monoclinic Mg2HgZn2S5 in Cm, neutral vacancy on the magnesium sublattice (VMg) (site 1 of 2), supercell of 30 atoms / N12 (remark: doubtful: the moment doesn't fit the electron count, so bands are partly filled on this k-mesh) / net spin magnetic moment per cell 1.001 μB / highest spin moment of any atom 0.204 μB
trigonal MgCd2ZnSe4 in P3m1, substitutional phosphorus impurity at the selenium site (PSe) (next to 3 Mg and 1 Zn), substitution level 1/16 / HLE17 (remark: doubtful: the moment doesn't fit the electron count, so bands are partly filled on this k-mesh) / net spin magnetic moment per cell 0.820 μB / highest spin moment of any atom 0.292 μB
HgO in P3221, Ir substituting for Hg, 8.33% Ir / r²SCAN+rVV10 / net spin magnetic moment per cell 1.042 μB / highest spin moment of any atom 0.604 μB
bridgmanite (MgSiO3) in Pnma, substitutional bromine impurity at the oxygen site (BrO) (4-fold site), substitution level 1/24 / r2SCAN / net spin magnetic moment per cell 1 μB / highest spin moment of any atom 0.106 μB
rhombohedral In7P3As4 in R3, substitutional germanium impurity at the arsenic site (GeAs) (site 2 of 2), substitution level 1/8 / HSE06 (remark: doubtful) / net spin magnetic moment per cell 0.250 μB / highest spin moment of any atom 0.047 μB
rhombohedral Cd4Hg3S6Se in R3m, neutral vacancy on the cadmium sublattice (VCd) (site 2 of 4), supercell of 42 atoms / PBEsol (remark: doubtful: the moment doesn't fit the electron count, so bands are partly filled on this k-mesh) / net spin magnetic moment per cell 0.666 μB / highest spin moment of any atom 0.088 μB
2H β-CuCNS, substitutional calcium impurity at the copper site (CaCu), substitution level 1/8 / r²SCAN+rVV10 (remark: doubtful) / net spin magnetic moment per cell 0.312 μB / highest spin moment of any atom 0.007 μB
triclinic RbSnSe2S in P-1, substitutional phosphorus impurity at the selenium site (PSe) (5-fold site), substitution level 1/12 / r2SCAN / net spin magnetic moment per cell 1 μB / highest spin moment of any atom 0.351 μB